Simulation summary

the reaction Mo(CH2CHCH2)Cp(CO)* → Mo(CH2CHCH2)(Cp)* + CO* on Mo(110) was studied in rev-vdW-DF2, where its length of the breaking Mo-C bond in the transition state equals 2.90 angstrom, its abs(ν$_{imag}$) at the TS, rigid slab equals 139 1/cm, its q$_{Bader}$(ads) at the TS equals -1.79 e and its E$_{ZPE}$(TS) − E$_{ZPE}$(IS) equals -0.07 eV.